Simulation summary

optB88-vdW predicts that Ta at the Nb position (site 2 of 3) in Nb3WSeTe7 (Cm) (substituted fraction x = 1/9) has a density of states within about 0.4 eV of the Fermi energy of 0.644 states/eV per atom.
optB88-vdW predicts that Al substituting for Ga (11-fold site) in CoGa2 (P21/m) (1 in 24) has a density of states within about 0.4 eV of the Fermi energy of 0.417 states/eV per atom.